Relaxed structures from a DFT study of a free-standing (111) film of 5 cation layers cut from polar orthorhombic (Pca21) Hf0.5Zr0.5O2; polar axis c, Hf and Zr in alternate planes, with 2 × (OH⁻ added on the positive face and H⁺ added on the negative face) per 45 Å² cell

They can include metastable forms, forms that only their symmetry keeps from distorting, and reference structures, such as a clean host or a free molecule. Many lattices were held, and may come from another functional. Learned potentials proposed many of the starting structures, and made any amorphous part.

A film (4 H, 10 Hf, 42 O and 10 Zr atoms), relaxed in r2SCAN+rVV10:
66
Lattice="7.1419 0 0 3.5415 6.3552 0 0 0 29.8" pbc="T T F"
H 8.383 3.674 7.022
H 5.61 4.224 7.308
O 7.901 3.22 7.72
O 5.554 4.972 7.917
O 8.919 5.708 8.272
O 3.798 2.758 8.357
O 7.39 0.746 8.711
Zr 3.58 4.86 8.915
Hf 5.374 1.358 9.146
Zr 1.923 1.872 9.104
Hf 7.304 4.737 9.222
O 3.405 0.449 9.508
O 6.19 3.083 9.868
O 9.089 3.772 9.976
O 4.361 5.213 10.661
O 5.565 0.578 10.958
O 1.617 1.425 11.1
O 7.288 4.879 11.317
O 3.811 2.653 11.519
Zr 3.498 0.609 11.893
Zr 5.44 3.786 11.933
Hf 8.839 3.454 12.122
Hf 7.261 0.34 12.158
O 6.955 2.408 12.532
O 9.88 5 12.845
O 5.499 5.758 12.89
O 4.549 0.773 13.568
O 2.221 2.183 13.612
O 5.121 3.391 13.984
O 7.707 4.354 14.06
O 7.288 0.432 14.296
Zr 7.028 2.523 14.764
Zr 8.984 5.712 14.829
Hf 3.639 2.187 15.043
Hf 5.186 5.353 14.975
O 3.368 4.265 15.501
O 2.946 0.361 15.693
O 5.525 1.331 15.844
O 8.45 2.563 16.202
O 6.121 3.996 16.241
O 8.683 5.316 16.932
O 4.303 6.079 16.912
O 3.709 2.295 17.273
Zr 3.394 4.371 17.645
Zr 1.804 1.257 17.675
Hf 5.207 0.922 17.877
Hf 7.152 4.114 17.923
O 6.806 2.096 18.276
O 6.926 6.182 18.489
O 1.874 3.3 18.712
O 5.124 4.182 18.855
O 9.836 5.912 19.13
O 1.558 0.948 19.833
O 4.455 1.656 19.907
O 7.274 4.267 20.326
Zr 6.905 6.338 20.594
Hf 1.589 2.84 20.689
Zr 5.282 3.362 20.667
Hf 3.486 6.217 20.882
O 3.237 4.022 21.056
O 6.897 1.943 21.448
O 5.273 5.394 21.554
O 8.711 6.151 21.898
O 2.757 1.572 22.077
H 5.128 0.56 22.487
H 2.266 1.131 22.778
